According to r2SCAN shifted to the HSE06 gap, ZnTiNb2O8 (P2) has a static refractive index n(0) of 2.30, a high-frequency relative permittivity of 5.28, an index of refraction at 589 nm of 2.38, a static electronic birefringence of 0.190, a birefringence value (Δn) at λ = 589 nm of 0.217 and an Abbe number of 22.
At the r²SCAN level, orthorhombic In2HfSc (Cmmm) shows an In 5p orbital occupancy per atom of 2.4 and an occupied In 5p band center relative to the Fermi level of -2.94 eV.
According to r2SCAN+rVV10, Fr2(OH)Br (P21/m) has an energy separation between the two highest valence bands of 0.00 eV.
According to r²SCAN, orthorhombic AlCuLa2S5 (Cmc21) has a main component Vzz of the EFG tensor at Cu of 7.35 ×10²¹ V/m², a ηQ(Cu) of 0.11, a Cu NQCC (absolute value) of 39.1 MHz, a highest zero-field quadrupole resonance frequency of the Cu nuclei of 19.6 MHz, a main component Vzz of the EFG tensor at Al of -0.63 ×10²¹ V/m² and a ηQ(Al) of 0.86.